Crystal & Symmetry & Functional & Mean distance from Mn to its 4 nearest neighbours [Å] \\
\hline
orthorhombic Ni$_{2}$CuMn$_{5}$Ca$_{4}$As$_{8}$ & Fmm2, No. 42 & r2SCAN meta-GGA & 2.494 \\
orthorhombic FeMn$_{3}$Ce$_{2}$Ge$_{4}$ & C222, No. 21 & DFT (PBEsol) & 2.391 \\